Computed values

- ZrTiSe4, sheet, +1% biaxial strain in its plane: DFT-PBEsol strain energy per atom 1.454 meV per atom, average in-plane stress (tensile positive) 0.822 N/m
- SnSi3CGe3 in Cm, -2.25% biaxial strain in the (001) plane: MACE-MPA-0 (machine-learned potential) strain energy per atom 5.245 meV per atom, mean in-plane stress (negative in compression) -1.981 GPa
- InGa3Te2Se2 in P3m1, +2% biaxial strain in the (0001) plane: PBEsol+D3(BJ) strain energy per atom 5.615 meV per atom, mean in-plane stress (negative in compression) 1.636 GPa
- rhombohedral PbCdSeTe in R3m, rhombohedral, +1.5% uniaxial strain along [11-20]: DFT-PBEsol strain energy per atom 0.973 meV per atom, uniaxial stress (+ tensile, − compressive) 0.773 GPa
- trigonal Mg3SeTe2 in P3m1, trigonal, -1% biaxial strain in the (0001) plane: r2SCAN+D4 strain energy per atom 1.528 meV per atom, mean in-plane stress (negative in compression) -0.775 GPa
- LaSb5O12 in R-3m, +2.4% biaxial strain in the (0001) plane: CHGNet 0.3.0+D3(BJ) (machine-learned potential) strain energy per atom 8.597 meV per atom, mean in-plane stress (negative in compression) 3.853 GPa
- Li4OI2, two-dimensional (2D) nanosheet, +0.75% biaxial strain in its plane: PET-OMAD-S (machine-learned potential) strain energy per atom 0.474 meV per atom, average in-plane stress (tensile positive) 0.440 N/m
- W2MoS5Se, sheet, +0.5% uniaxial strain along a shortest lattice vector: DFT-PBEsol strain energy per atom 0.283 meV per atom, uniaxial stress (tension positive) 0.684 N/m
- Ta2NbWO8 in Imm2, +0.8% biaxial strain in the (001) plane: PET-MAD-S 1.6 (machine-learned potential) strain energy per atom 1.869 meV per atom, mean in-plane stress (negative in compression) 3.259 GPa
- CdZn2O3 in Cm, +2.25% uniaxial strain along [100]: PBE+D3 strain energy per atom 1.741 meV per atom, uniaxial stress (+ tensile, − compressive) 1.820 GPa
- trigonal Cd8S7Se in P3m1, trigonal, +4.5% uniaxial strain along [1-100], other dimensions held: Stillinger-Weber (force field) strain energy per atom 17.39 meV per atom, uniaxial stress (+ tensile, − compressive) 4.789 GPa
- tetragonal Cd2ZnS2Se in I-4m2, tetragonal, +1% biaxial strain in the (001) plane, other dimensions held: WC strain energy per atom 1.819 meV per atom, mean in-plane stress (negative in compression) 1.275 GPa
- monoclinic SnGeTe2 in Pm, monoclinic, +3% biaxial strain in the (001) plane, other dimensions held: PET-OMat-S (machine-learned potential) strain energy per atom 13.38 meV per atom, mean in-plane stress (negative in compression) 2.026 GPa
- rhombohedral InGaSSe in R3m, rhombohedral, +1.6% biaxial strain in the (0001) plane, other dimensions held: PBE+D3(BJ) strain energy per atom 3.910 meV per atom, mean in-plane stress (negative in compression) 1.602 GPa
- rhombohedral Ga4AlP2As3 in R3m, rhombohedral, -1.5% biaxial strain in the (0001) plane: DFT-PBEsol strain energy per atom 5.737 meV per atom, mean in-plane stress (negative in compression) -2.759 GPa
- Cu3PS2Se2 in C2, +4.5% shear strain between [100] and [010]: PET-OMat-S (machine-learned potential) strain energy per atom 5.226 meV per atom, shear stress component 1.954 GPa
- tetragonal KCdSb in P4/nmm, tetragonal, -1% biaxial strain in the (001) plane: DFT-r2SCAN strain energy per atom 1.319 meV per atom, mean in-plane stress (negative in compression) -0.581 GPa
- monoclinic TaVSe5 in Pm, monoclinic, +1% biaxial strain in the (001) plane: PET-OMat-S+D3(BJ) (machine-learned potential) strain energy per atom 0.519 meV per atom, mean in-plane stress (negative in compression) 0.318 GPa
- InGaSb2 in P3m1, +2% uniaxial strain along [1-100]: PET-MAD-S 1.6+D3(BJ) (machine-learned potential) strain energy per atom 2.600 meV per atom, uniaxial stress (+ tensile, − compressive) 1.329 GPa
- tetragonal WCo3PtNi3 in P-4m2, tetragonal, -2% uniaxial strain along [110]: CHGNet 0.3.0 (machine-learned potential) strain energy per atom 2.598 meV per atom, uniaxial stress (+ tensile, − compressive) -3.604 GPa
- monoclinic W3Re in P2/m, monoclinic, +2% biaxial strain in the (001) plane, other dimensions held: EAM (force field) strain energy per atom 28.89 meV per atom, mean in-plane stress (negative in compression) 14.29 GPa
- tetragonal Ba2TiSnO6 in P4/mmm, tetragonal, -0.75% biaxial strain in the (001) plane: DFT-PBE strain energy per atom 1.597 meV per atom, mean in-plane stress (negative in compression) -2.280 GPa
- Ge3Si3N8 in Pm, -2% biaxial strain in the (010) plane: DFT-PBEsol (remark: doubtful) strain energy per atom 14.42 meV per atom
- Ba2LaNbO6 in C2/m, -3% biaxial strain in the (100) plane, other dimensions held: DFT-PBEsol (remark: doubtful) strain energy per atom 33.02 meV per atom